Simulation summary

Compound, Case, Method, Remark, O 1s BE shift (initial state only) vs. mean O BE of the defect-free film [eV], Initial-state O 1s core-level shift (CLS) from the same atom's binding energy in the pristine structure [eV]
amorphous InGaZnO4 (cooled at 270 K/ps), "O atom (bonded to 2 In and 1 Ga; 2.53 Å from the defect) at an O vacancy holding two H (charge +2; as one H on metal and a hydroxyl; the missing O was bonded to 2 In, 1 Ga and 1 Zn; nearest metals Ga at 1.7 Å, Zn at 2.2 Å, In at 2.3 Å, In at 2.3 Å and In at 3.7 Å)", r2SCAN, "not checked against measurements; a learned potential made the glass; without the cell's charged background, about 0.2 eV higher per unit of positive charge; with the core hole its sign may differ", 0.66, 0.61